GGA-PBE run on Nb3Ta2ZrN6 in C2/m, #12, at 12 GPa finished: lattice parameter a = 13.53 angstrom, b lattice parameter = 3.102 angstrom, c lattice constant = 6.220 angstrom, volumetric mass density = 10.65 g/cm^3, mean NN distance = 2.176 angstrom, shortest center-to-vertex distance in the Ta coordination polyhedron = 2.162 angstrom